- monoclinic Sn₇Ge₅Si₂ in No. 8: PET-MAD-S 1.6 (machine-learned potential) E_form 0.1 eV atom⁻¹
- monoclinic ordered MoS₀.₅Se₁.₅ in No. 11: PET-OMAD-S+D3(BJ) (machine-learned potential) E_form -0.8 eV atom⁻¹
- monoclinic Sn₂Li₂Se₃ in No. 12: PET-MAD-S 1.6 (machine-learned potential) E_form -0.8 eV atom⁻¹
- SrLa2Ni3Ag3 in P-62m: r2SCAN E_form -0.1 eV atom⁻¹
- trigonal MoTaCN in No. 156: PET-OMat-S (machine-learned potential) E_form -0.5 eV atom⁻¹
- trigonal Rh₃Mn₂Sb in No. 164: vdW-DF-C09 E_form -0.2 eV atom⁻¹
- Sr2YBiO2Te3 in Cm: SevenNet-l3i5 (machine-learned potential) E_form -1.8 eV atom⁻¹
- hexagonal LaB₄C₄ in No. 187: SCAN (remark: doubtful: it includes the strain energy of another functional's geometry) E_form -0.2 eV atom⁻¹
- SnCdS2 in P-3m1: r2SCAN E_form -0.5 eV atom⁻¹
- orthorhombic AlCu₂Y₂ in No. 65: PBEsol E_form -0.4 eV atom⁻¹
- RuCo2PtRh2Al6 in Pmm2: r2SCAN E_form -0.9 eV atom⁻¹
- orthorhombic Ge₄SSeTe₂ in No. 65: PET-OMAD-S (machine-learned potential) E_form -0.1 eV atom⁻¹